r²SCAN gives substitutional silicon on the oxygen site (next to 1 In and 2 Ta) in wolframite InTaO4 (1 in 16) an energy of substitution of 8.03 eV.
r²SCAN predicts that a neutral phosphorus-on-nickel antisite (site 1 of 3) in Ca2Ni4ZnP3 (space group P-4m2) (30-atom cell) has a density of states N(E) averaged over approximately E_F ± 0.4 eV of 0.431 states/eV per atom.
HSE gives AlP3 (10-11) (space group R-3m) (10.2 Å film) (remark: doubtful: it includes the strain energy of another functional's geometry) a specific surface energy of 0.49 J/m^2.
sX-LDA predicts that Sr2Au2PAs (11-20) (space group P-6m2) (8.8 Å film) has a calculated E_g (direct) of 0.739 eV.
GGA-PBEsol gives Au3Sb2 (010) (space group Ibam) (22.7 Å film) a density of states N(E) averaged over approximately E_F ± 0.2 eV of 0.437 states/eV per atom.
HISS predicts that SrIn5 (100) (space group Cmmm) (4.7 Å film) has a calculated E_gap of 0.00 eV.
HSE gives substitutional phosphorus on the nitrogen site (site 1 of 5) in Ti3Cr3CN5 (space group P3m1) (1 in 20) (remark: not the ground state; doubtful: the cell isn't fully relaxed) a density of states N(E) averaged over approximately E_F ± 0.4 eV of 0.150 states/eV per atom, a spin polarisation near the Fermi level of -11.80 %, a M_tot per cell of 33.98 Bohr magnetons and a largest on-site spin moment of 2.667 Bohr magnetons.
r²SCAN+D4 gives the (110) surface of ZnSiSb2 (space group I-42d) (10.7 Å film) a calculated E_gap of 0.34 eV.
WC gives CrPtNi3 (100) (space group C2/m) (12.7 Å film) (remark: doubtful: it includes the strain energy of another functional's geometry) a specific surface energy of 2.68 J/m^2.
optPBE-vdW predicts that Mo substituting for V in NiVO4 (space group Imma) (1 in 6) (remark: doubtful: the moment doesn't fit the electron count, so bands are partly filled on this k-mesh) has a M_tot per cell of 6.202 Bohr magnetons and a largest on-site spin moment of 0.929 Bohr magnetons.
r²SCAN+D3(BJ) gives a neutral platinum vacancy in Cs2PtSSe (space group Imm2) (35-atom cell, from the pure elements) (remark: doubtful: it includes the strain energy of another functional's geometry) a formation enthalpy of 2.56 eV.
HSE predicts that Ni substituting for Fe (8-fold site) in Fe5Ge3 (space group P63/mcm) (1 in 20) has an energy of substitution of -0.53 eV.
GGA-PBEsol gives substitutional gold on the nickel site in La2Ni2Ga (space group P4/mbm) (1 in 12) an energy of substitution of -0.67 eV.
PBE0-1/3 predicts that Hf4Te3SeH4I4 (space group R3m) (remark: doubtful: it includes the strain energy of another functional's geometry) has an enthalpy of mixing ΔH_mix from the R3m end members HfTeHI and HfSeHI of 0.941 meV atom⁻¹.
GGA-PBEsol gives BaSiO3 (001) (space group P212121) (18.7 Å film) a valence band maximum below the vacuum level of 5.05 eV.
r²SCAN gives substitutional platinum on the cadmium site in stannite Cu2CdSnS4 (1 in 4) (remark: doubtful: the moment doesn't fit the electron count, so bands are partly filled on this k-mesh) a M_tot per cell of 1.185 Bohr magnetons and a largest on-site spin moment of 0.403 Bohr magnetons.